First-principles data

## bare monoclinic-phase HfO2 (001) substrate, Si atom (in C6H15O3Si; bonded to 3 O, and to O of the surface) of reacted Si(OEt)4 (split into C6H15O3Si (on Hf and O) and C2H5O (on Hf)), surface concentration Γ = 0.95 nm⁻²
r²SCAN ΔSCF on r²SCAN+rVV10 geometries results
remark: not checked against measurements; the surface is metastable, as it has a lower form; other products may be lower
core-level Si 2p3/2 binding-energy shift (relative to Si bonded to 4 O in gaseous Si(OEt)4): 1.35 eV
initial-state part of the Si 2p3/2 shift (relative to Si bonded to 4 O in gaseous Si(OEt)4): 2.47 eV
final-state (screening) part of the Si 2p3/2 shift (relative to Si bonded to 4 O in gaseous Si(OEt)4): -1.12 eV

## Ir(111)-(2×2) with 0.25 ML of O in fcc sites, Si atom (in C4H12N2Si; bonded to 2 N, and to O and Ir of the surface) of reacted SiH2(NMe2)2 (split into C4H12N2Si (on Ir and O), H (on O) and H (on Ir)), surface concentration Γ = 0.98 nm⁻²
r²SCAN ΔSCF on r²SCAN+rVV10 geometries results
remark: not checked against measurements; other products may be lower
core-level Si 2p3/2 binding-energy shift (relative to Si bonded to 2 H and 2 N in gaseous SiH2(NMe2)2, after adding the adsorbate-free surface's work function): 0.17 eV
initial-state part of the Si 2p3/2 shift (relative to Si bonded to 2 H and 2 N in gaseous SiH2(NMe2)2, after adding the adsorbate-free surface's work function): 2.71 eV
final-state (screening) part of the Si 2p3/2 shift (relative to Si bonded to 2 H and 2 N in gaseous SiH2(NMe2)2, after adding the adsorbate-free surface's work function): -2.54 eV